Calculated properties

1. HfNbMo [Imma]: r2SCAN plasma frequency 4.59 eV, rms Fermi velocity 3.92 ×10⁵ m/s, resistivity times mean free path 10.5 ×10⁻¹⁶ Ω m², lowest plasma frequency 4.32 eV, highest plasma frequency 5.06 eV, resistivity times mean free path along best axis 9.08 ×10⁻¹⁶ Ω m²